We ran PBEsol (partly with r2SCAN force constants) + T-matrix and Boltzmann transport on N on Si's site in diamond cubic Si (space group Fd-3m) (charge -1, N relaxed off the site, no free-carrier scattering, 1e20 defects/cm³, 300 K, relaxation-time approximation) (remark: the same calculation in r2SCAN missed its lab check on dopants that give free carriers; from a small supercell, whose images affect the defect strongly; sensitive to a small gap between the defect's levels) and found that its phonon frequency (below which 50% of the heat is carried) is 1.3 THz and its phonon mean free path (below which 50% of the heat is carried) is 1200 nm.

We ran B2GP-PLYP-D3(BJ)//ωB97X-D3(BJ) on the gas-phase dissociative electron attachment e⁻ + Rh(allyl)(CO)3 → Rh(allyl)(CO)2⁻ + CO (remark: not checked against measurements) and found that its thermochemical threshold energy at 0 K is 0.16 eV.

We ran HSE06 on r2SCAN geometries on a Ga atom (bonded to 4 O; 2.64 Å from the defect) at interstitial H (charge -1; as H on metal; nearest metals Ga at 1.6 Å, Ga at 2.6 Å, In at 2.7 Å, Zn at 2.9 Å and Ga at 3.0 Å) in amorphous-phase InGaZnO4 (remark: such values missed their lab check; a learned potential made the glass; usually not the lowest form at this charge; the sign means little, as η is near 1) and found that its quadrupole coupling C_Q of ⁷¹Ga is -19.6 MHz.

We ran optB88-vdW//rev-vdW-DF2 on P adatom on the Si-terminated (10-12) surface of NbSi2 (remark: the same calculation in rev-vdW-DF2 missed its lab check) and found that its formation energy (against PH3(g) and H2(g)) is -1.40 eV.

We ran PBEsol on cation-deficient wurtzite Zn0.67Mg0.33O with 6.25% of cation sites vacant to compensate Al on 12.5% of cation sites (relaxed lattice parameters and positions (zero stress), one Zn23Mg16Al6O48 SQS, no configurational averaging) (remark: not checked against measurements) and found that its longitudinal sound speed along c at open circuit is 6.51 km/s.

When the etch step (*O)2Si(OH)2 + HCl(g) → (*O)2SiCl(OH) + H2O(g) (HCl replacing OH) on amorphous SiO2 surface with an OH density of 4.1 nm⁻² (at one SiO₄ unit with initial-state Si–O distances of 1.60, 1.63, 1.64 and 1.64 Å, lateral cell area 1.45 nm²) is calculated with RPBE//r2SCAN+rVV10 (remark: r2SCAN+rVV10 missed its lab check on barriers; one patch of a glass that a learned potential made; one site of one small amorphous model; the surface is metastable, as it has a lower form), the activation barrier (from the adsorbed state) is 1.11 eV, the transition-state energy (relative to the separated reactants) is 1.14 eV and the reverse barrier (from the adsorbed products) is 0.17 eV.

When layered La-doped Pca2₁ ZrO2, La on 6.25% of cation sites filling adjacent cation planes ⊥ b in turn, with compensating vacancies on 1.56% of O sites (fully relaxed Zr30La2O63 supercell) is calculated with r2SCAN+rVV10 (remark: not checked against measurements), the lattice constant a is 5.300 Å, the lattice constant b is 5.089 Å and the lattice constant c is 5.124 Å.

When the Al adatom on fcc Al(110) (ideal cut) is calculated with r2SCAN + transition-state theory with r2SCAN vibrations (remark: this method missed its lab check; this ideal face wouldn't be stable in equilibrium), the log10 of the defect's own diffusion coefficient in cm²/s at 300 °C (across [-110]) is -6.6.

When the reaction SiF3* → SiF2* + F* on Si-terminated Mo3Si(110) is calculated with harmonic transition-state theory on r2SCAN+rVV10//rev-vdW-DF2 (remark: the same calculation in rev-vdW-DF2 missed its lab check on barriers), the log10 of the forward rate constant in s⁻¹ (200 °C) is 7.1, the log10 of the forward rate constant in s⁻¹ (300 °C) is 8.1, the log10 of the forward rate constant in s⁻¹ (400 °C) is 8.7 and the log10 of the backward rate constant in s⁻¹ (300 °C, per site at unit coverages) is 11.4.

We ran transition-state theory on optB88-vdW//r2SCAN+rVV10 on the reaction O-H* + HfCp(NMe2)3 → O-Hf(C5H5)(NMe2)2* + HNMe2 (HfCp(NMe2)3 = (cyclopentadienyl)tris(dimethylamido)hafnium) at a full inhibitor layer of 1,3-dimethylimidazol-2-ylidene (bound by IMe + H* → C5H9N2*; 0.8 per nm²) on amorphous HfO2 surface with an OH density of 6.7 nm⁻² (10 Pa gas pressure, 1.19 nm² cell) (remark: not checked against measurements; from a constrained structure, not a true saddle; one patch of a glass that a learned potential made; the rate leaves out the wait in a deeper state, so may be far too fast; the top may be a constrained point on the way into the layer; with estimated vibrations) and found that its log10 of the net rate per site in s⁻¹, ignoring competing reactions (150 °C) is 4.0, its log10 of the net rate per site in s⁻¹, ignoring competing reactions (250 °C) is 2.3 and its log10 of the net rate per site in s⁻¹, ignoring competing reactions (350 °C) is 0.8.

When WF6 adsorbed on a full inhibitor layer of acetic acid (bound by AcOH + OH* → C2H3O2* + H2O; 5.4 per nm²) on amorphous Al2O3 surface with an OH density of 7.2 nm⁻² (10 Pa gas pressure, 1.11 nm² cell) is calculated with transition-state theory on optB88-vdW//r2SCAN+rVV10 (remark: not checked against measurements; one patch of a glass that a learned potential made; the reference layer relaxed to a lower form; the slab has a lower form; with estimated vibrations), the log10 of the equilibrium fractional coverage by the intact molecule, ignoring reactions (400 °C) is -11.1.

When the dissociation of gas-phase IrCl(CO)2⁺ into Ir(CO)2⁺ and Cl is calculated with ωB97M-V//ωB97X-D3(BJ) (remark: not checked against measurements; a ground state's spin is unsure), the dissociation energy at 0 K is 3.00 eV.

When a free-standing Hf0.5Zr0.5O2 slab (parent phase: antipolar orthorhombic Pbca, orientation: (100), cation layers: 6) (orientation given for a 10.0 Å × 5.2 Å × 5.1 Å cell, alternating hafnium and zirconium planes, 1×2 lateral cell, bare surfaces) is calculated with HSE06 on r2SCAN+rVV10 geometries (remark: not checked against measurements), the surface energy (mean of both faces) is 1.8 J/m², the energy relative to the bulk monoclinic (P21/c) phase is 563.9 meV per cation, the energy of the crystal that it was cut from relative to the bulk monoclinic (P21/c) phase is 55.4 meV per cation and the magnitude of the difference between its faces' vacuum levels is 0.00 eV.

When the reactant complex of the gas-phase protolysis MoOCl4 + CH3CH(CH3)OH → MoO(CH3CH(CH3)O)Cl3 + HCl (calculated as a singlet) is calculated with ωB97X-D3(BJ), the entropy at 298 K and 1 bar relative to the separated reactants is -161.7 J/(mol K) and the total Hirshfeld charge on the first reactant's atoms is -0.15 e.

We ran PBEsol ΔSCF on r2SCAN+rVV10 geometries on an N atom (in Cl2H2NSi; bonded to 2 H and Si; donating an H bond to N) of the adsorbed product of the step N-SiCl3* + NH3 → N-SiCl2(NH2)* + HCl (earlier: SiCl4 binds at N-H and loses Cl as HCl) on β-Si3N4(0001) termination carrying 6.0 NH2 + 6.0 NH per nm² (adsorbed at a surface density of 0.67 × 10¹⁴ per cm²) (remark: its lab check passed, but had no case like this; the product may have lower forms) and found that its core-level N 1s binding energy (from the vacuum level of the adsorbate-free surface, calibrated to one measured line) is 402.61 eV and its core-level N 1s binding-energy shift (relative to the substrate's own line) is 2.06 eV.

When an isolated pair of neutral Mg and Si atoms (lowest electronic state found, relative to the separate atoms) is calculated with scalar-relativistic CCSD(T) (remark: not checked against measurements), the interaction energy (2.4 Å apart) is -0.826 eV.

We ran r2SCAN+SOC on L12 YPt3 (r²SCAN geometry) and found that its ballistic conductance per area (across the (001) plane) is 0.644 ×10¹⁵ S/m², its ballistic conductance per area (across the (110) plane) is 0.670 ×10¹⁵ S/m² and its ballistic conductance per area (across the (111) plane) is 0.693 ×10¹⁵ S/m².

When the P21/c monoclinic phase of HfO2 with Co dopants at 9.38% of cation sites and charge-neutralizing O vacancies at 4.69% of sites (relaxed lattice parameters and positions (zero stress), one Hf29Co3O61 SQS, no configurational averaging) is calculated with r2SCAN, the mean static permittivity (at fixed strain) is 16.7, the lowest principal static permittivity (at fixed strain) is 14.7, the middle principal static permittivity (at fixed strain) is 17.5 and the highest principal static permittivity (at fixed strain) is 18.1.

When gaseous Sb(OMe) (name: methoxoantimony) is calculated with ωB97M-V without VV10//ωB97X-D3(BJ) (remark: not checked against measurements), the mean static electronic polarizability is 9.20 Å³.

When the aqueous conversion of [Al(C3H5O3)(H2O)4]²⁺ (octahedral, singlet, ligand bound by 1 alcohol OH and 1 carboxyl O, protonated at coordinated alcohol O) to [Al(C3H5O3)(H2O)5]²⁺ (octahedral, singlet, ligand bound by 1 carboxyl O, protonated at alcohol O) (balanced by liquid water; ligand, in any protonation state: L-lactate) is calculated with r2SCAN-D4/SMD//B3LYP-D4 with no outer waters (remark: not checked against measurements), the standard Gibbs energy change at 25 °C is 15.8 kJ/mol.

We ran scalar-relativistic Hartree-Fock on the La–Hg pair (neutral atoms, isolated) (lowest-energy spin-unrestricted solution found) (remark: unlike r2SCAN's) and found that its net number of unpaired spins (0.7 Å apart) is 7, its net number of unpaired spins (0.8 Å apart) is 5, its net number of unpaired spins (1 Å apart) is 3, its net number of unpaired spins (1.1 Å apart) is 3, its net number of unpaired spins (1.3 Å apart) is 3 and its net number of unpaired spins (1.4 Å apart) is 3.

We ran rev-vdW-DF2//r2SCAN+rVV10 on 4H-SiC(0001), with one OH on each top Si atom, after replacing 3.1 OH per nm² by F (0.98 nm² cell) (remark: on the hexagonally stacked one of this polytype's two terraces; r2SCAN+rVV10 missed its lab check on level shifts; the starting surface has a lower form) and found that its shift of the vacuum level from the unmodified surface (against the potential deep in the slab) is 0.47 eV.

When the reaction Si-CH3 + HF → Si-F + CH4 of one molecule with one Si-CH3 bond in hydrogenated amorphous silicon carbon nitride (SiCN:H) with 39 at.% H (model composition Si36N22C28H54) (site-averaged over 3 representative bonds) is calculated with PBE0-D3(BJ) on r2SCAN+rVV10 geometries (remark: barely checked against measurements; the glass is a bond-switching model; probably about 0.2 eV too low, to judge by coupled cluster on molecules), the transition-state energy (relative to the free gas and the empty glass) is 1.59 eV and the activation barrier (from the molecule's lowest state beside the bond) is 1.77 eV.

We ran scalar-relativistic ωB97M-V on the Sr–Ta pair (neutral atoms, isolated) (lowest-energy spin-unrestricted solution found) (remark: unlike r2SCAN's) and found that its net number of unpaired spins (0.9 Å apart) is 1, its net number of unpaired spins (1.8 Å apart) is 1 and its net number of unpaired spins (2 Å apart) is 1.

We ran r2SCAN on the P21/c monoclinic phase of Hf0.5Zr0.5O2 with Ce dopants occupying 6.25% of cation sites (relaxed lattice parameters and positions (zero stress), one Hf15Zr15Ce2O64 SQS, no configurational averaging) and found that its mean static permittivity (at fixed strain) is 19.8, its lowest principal static permittivity (at fixed strain) is 16.5, its middle principal static permittivity (at fixed strain) is 20.4 and its highest principal static permittivity (at fixed strain) is 22.3.

We ran LC-ωPBE-D3(BJ)/SMD//B3LYP-D4 with no outer waters on the aqueous conversion of [Bi(HO2)2(H2O2)(OH)] (distorted seesaw, singlet, ligand bound by 2 O and 1 OH, protonated at O ×3 and coordinated O) to [Bi(HO2)3(H2O)2] (square pyramidal, singlet, ligand bound by 3 O, protonated at O ×3) (balanced by liquid water; ligand, in any protonation state: peroxide) (remark: not checked against measurements) and found that its standard Gibbs energy change at 25 °C is 22.7 kJ/mol.

We ran rev-vdW-DF2 on the reaction TiHN* → TiN* + H* on N/Ti-terminated TiN(100) (remark: this method puts whole depositions too far uphill) and found that its reaction energy (each species adsorbed separately) is 1.04 eV.

We ran HSE06 on r2SCAN geometries on tin-doped germanium (Fd-3m) with a substitutional dopant concentration of 8.1×10²⁰ cm⁻³ (1.85 at.%) (regularly spaced neutral dopants, constrained to the pristine r2SCAN cell, no SO coupling, CBM assigned to the L point) (remark: not checked against measurements; the band edge that is followed isn't the host's outermost in this method) and found that its theoretical band gap of the undoped host is 0.752 eV.

We ran transition-state theory on ωB97M-V//r2SCAN+rVV10 on the reaction SiH3Cl(g) → SiH2Cl* + H* (dissociative adsorption) at the two atoms of one dimer (bare Ge and bare Ge) on Si(001)-(2×1) with all other surface sites capped by H (periodic surface cell, 2.36 nm²) (remark: r2SCAN+rVV10 missed its lab check on barriers) and found that its log10 of the rate constant of crossing the barrier in s⁻¹ (from the adsorbed state, 800 °C) is 9.9 and its log10 of the rate constant of crossing the barrier in s⁻¹ (from the adsorbed state, 1000 °C) is 10.3.

When epitaxial Re strained to the in-plane lattice of Cu(110) is calculated with r2SCAN+rVV10 (remark: this method missed its lab check on wetting), the energy per atom to add monolayer 1 from the unstrained bulk metal (negative if it wets) is 2.16 eV, the energy per atom to add monolayer 2 from the unstrained bulk metal is -0.14 eV, the energy per atom to add monolayer 3 from the unstrained bulk metal is 0.88 eV, the change in surface energy from the first monolayer, against the bulk metal is 3.85 J/m², the binding energy per atom of the first monolayer against free atoms (positive if bound) is 5.80 eV and the energy per atom to bury the first monolayer under the substrate's top layer is -0.90 eV.

We ran HISS on a titanium substitutional (Ti_Ge) in diamond-cubic Ge (μ_tot(q = 0) = 0 μB, μ_tot(q = -1) = 1 μB) (remark: such values missed their lab check) and found that its vertical emission energy if radiative (electron capture at charge 0) is 0.72 eV, its vertical photoionization energy (electron release from charge -1) is 0.80 eV, its vertical emission energy if radiative (hole capture at charge -1) is 0.27 eV and its vertical photoionization energy (hole release from charge 0) is 0.35 eV.

We ran harmonic transition-state theory on r2SCAN+rVV10//rev-vdW-DF2 on CH3CH2C(O)CHCHCHCH* → CH3CH2C(O)CHCHCHC* + H* on Ru(0001) (remark: the same calculation in rev-vdW-DF2 missed its lab check on barriers) and found that its log10 of the forward rate constant in s⁻¹ (200 °C) is 9.8, its log10 of the forward rate constant in s⁻¹ (300 °C) is 10.4, its log10 of the forward rate constant in s⁻¹ (400 °C) is 10.8 and its log10 of the backward rate constant in s⁻¹ (300 °C, per site at unit coverages) is 6.4.